Computed values

PtPd5As [P4/mmm], Si_{As}, 1 in 4 | SevenNet-l3i5 (machine-learned potential) | substitution energy -0.94 eV
InGaS2 [I4/mcm], Si substituting for Ga, 1 in 8 | r2SCAN+D4 | substitution energy 0.68 eV
BeCd3Te2Se2 [Cmm2] | r2SCAN meta-GGA | elastic Debye temperature 203.1 K
Ti2FeAl3 [P6_3/mmc], Fe_{Ti} (q = 0), 36-atom cell | r2SCAN meta-GGA (remark: doubtful) | mean outward shift of the defect site's first shell of neighbours -0.007 Å | largest shift of a host atom 0.074 Å
Sr2YS3 [P-3m1] | DFT (PBEsol) | density of states within about 0.4 eV of the Fermi level 0.249 states/eV per atom
Cs2BaSn2Te4 [C2/m], Sn_{Te} (q = 0) (7-fold site), 27-atom cell, from the pure elements | r2SCAN meta-GGA | formation energy 2.85 eV
TiTaMo3(010) surface [Fmm2], 9.1 Å film | r2SCAN+SOC | work function 4.66 eV
TiIrAu, thin (100)-oriented layer, about 13 Å thick (on the ordered crystal's own axes), with Cu for the outermost Au | r2SCAN meta-GGA | calculated band gap 0.00 eV
Mg2TiIn3S8 [R-3m] | PBEsol+DMFT | largest lasting moment of a d shell in the paramagnet 0.952 μB | largest instantaneous moment of a d shell 1.516 μB
MnO2 [Pnnm], neutral O vacancy, 24-atom cell | HSE06 hybrid DFT | density of states within about 0.4 eV of the Fermi level 0.018 states/eV per atom | net spin moment of the cell 0.000 μB | largest spin moment on one atom 3.266 μB
CaPtF6 [R-3], Sb_{Pt}, 1 in 4 | DFT (PBEsol) | calculated widest gap near the Fermi level 1.396 eV | calculated gap between filled and empty levels 0.077 eV
CdZn3Se2Te2(010) surface [Cm], 8.4 Å film | HISS | ionization potential 6.38 eV
In15FeSe16 [P3m1] | rVV10 (remark: doubtful: the moment doesn't fit the electron count, so bands are partly filled on this k-mesh) | largest spin moment on one atom 3.373 μB
ilmenite-type ZnSiO3 [R-3], Sb_{Si}, 1 in 8 | vdW-DF-C09 | net spin moment of the cell 0.926 μB | largest spin moment on one atom 0.251 μB
CrPdAu2 [P4/mmm] | r2SCAN meta-GGA | net magnetic moment 1.06 μB per atom
NbV3Au2 [Amm2] | r2SCAN meta-GGA | bulk modulus 190 GPa